| Crystal | System | Theory | Remark | Result |
|---|---|---|---|---|
| O2 adsorbed on Rh(111) precovered with 3.0 PF3 per nm² | 1.01 nm² cell | r²SCAN+rVV10//rev-vdW-DF2 | the same calculation in rev-vdW-DF2 missed its lab check on clean surfaces; the slab's lower magnetic state isn't used | surface binding energy of the adsorbate, E_b (negative if bound) -1.72 eV |
| Si-O bond-breaking step in wet etching of Zr silicate by aqueous H3PO4 (cluster model Si(OH)3-OZr(OH)3) | explicit solvation by 3 further H2O, 1 mol dm⁻³ etchant, by an associative mechanism | ωB97M-V/SMD//B3LYP-D4 | this method missed its lab check; includes the metal's uptake of water; the metal may hold too few waters; forms with a further bridge, which can be much lower, were left out | Gibbs free energy of the product complex relative to the separated reactants at 25 °C -33.6 kJ/mol |